CaRuO4 (I41/a), +1% biaxial strain in the (001) plane by r²SCAN0 => calculated VBM–CBM gap 3.26 eV
Co1 Cu1 Pt2 (Pmmm) by EAM (force field) => K_0 215 GPa
Ga1 Mo1 W1 (I4mm) by DFT (LDA) => density of states N(E) averaged over approximately E_F ± 0.2 eV 0.810 states/eV per atom, Fermi-surface average of v_F 3.453 10⁵ m/s
Ba3CaFe2O9 (P-3m1) by AM05 (remark: not the ground state) => highest spin magnetic moment among all atomic sites 2.236 μ_B
Al1 La1 Pd1 (P-6m2) by DFT (PBEsol) => K_0 76 GPa
Hf1 Sb1 Ti2 (P4/mmm) by hybrid DFT (HSE06) => calculated VBM–CBM gap 0.00 eV
spinel Ni2GeO4, (001) plane strained biaxially by -2% by DFT (PBEsol) (remark: without LO-TO splitting) => highest Γ-point phonon frequency 694 1/cm
WRu (P4/nmm) by DFT (PBEsol) => formation energy from the elements 0.13 eV/atom
F6 N1 O2 V1 (Cmmm), pressure: 4 GPa by optPBE-vdW (remark: without LO-TO splitting) => highest Γ-point phonon frequency 2427 1/cm
Cu1 Hg1 Na1 Se4 Sn1 (I-4) by hybrid DFT (HSE06) => calculated min. direct gap 0.992 eV
Br1 Cl2 K1 (R-3m) by WC => electron effective mass 1.05 mₑ
Ga1 In4 P1 Sb4 (R3m) by MS-B86bl => density of states N(E) averaged over approximately E_F ± 0.2 eV 0.082 states/eV per atom
BaPdSiGe2 (I4mm), +1% biaxial strain in the (100) plane by MACE-MPA-0 (machine-learned potential) => minimum optical phonon frequency ω_min at the Γ point (imaginary modes negative) 90.19 1/cm
TiAl3-type Pd3In, pressure: 2.5 GPa by hybrid DFT (HSE06) => cell volume per atom 15.8 Å³ per atom
w-InN, [1-100]–[0001] shear strain: +4.5% by GFN1-xTB (tight binding) => minimum optical phonon frequency ω_min at the Γ point (imaginary modes negative) 67.71 1/cm
Cs1 Cu1 Na2 O2 (I4/mmm) by AFQMC => cohesive energy of the solid 3.240 eV/atom